First-principles data

[V(SO$_{4}$)(H$_{2}$O)$_{5}$]⁺(aq), octahedral, triplet, ligand bound by 1 sulfuryl O; ligand, in any protonation state: sulfate
functional: B3LYP-D4/C-PCM with no outer waters
bond length from V to the ligand's sulfuryl O: 1.906 Å
shortest bond length from V to water: 2.038 Å
longest bond length from V to water: 2.072 Å